crystal  symmetry  system  theory  remark  result
trigonal V4In2CN  P-3m1  -  r2SCAN  without LO-TO splitting  top zone-centre optical mode 673 cm^-1
Ti3RuZn2  -  (101)-oriented film, ~9 Å slab cut parallel to {310} of the cubic parent structure, with Nb occupying the outermost Ti sites  PBEsol  -  vacuum work function 4.16 eV